Computed values

r2SCAN+rVV10//rev-vdW-DF2 run on crystalline In₂I₆, molecular crystal, space group P21/c, 2 formula units per primitive cell, hypothetical packing copied from the Ga analogue (remark: the same calculation in rev-vdW-DF2 missed its lab check on differences between like compounds; melting and decomposition are ignored; the real compound may be bridged, and far less volatile) finished: log10 of the vapor pressure in Pa (25 °C) = -4.5, log10 of the vapor pressure in Pa (150 °C) = 1.6, log10 of the vapor pressure in Pa (200 °C) = 3.1, log10 of the vapor pressure in Pa (250 °C) = 4.4, sublimation temperature at a vapor pressure of 1 Torr = 439 K
rev-vdW-DF2 run on solid Cu4(C3H9O3P)4(O2CCF3)4 (C3H9O3P has SMILES COP(OC)OC), molecular crystal, space group P-1, 2 formula units per primitive cell, an ordered model of a disordered crystal (remark: this method missed its lab check on differences between like compounds; melting and decomposition are ignored; this method overstates metal-organics' vapor pressures, on average over tenfold; a very soft mode may overstate the entropy and pressure; this functional's sublimation energies depend on the pseudopotentials) finished: log10 of the vapor pressure in Pa (25 °C) = -6.0, log10 of the vapor pressure in Pa (125 °C) = 0.1, log10 of the vapor pressure in Pa (175 °C) = 2.1, log10 of the vapor pressure in Pa (225 °C) = 3.7, sublimation temperature at a vapor pressure of 1 Torr = 450 K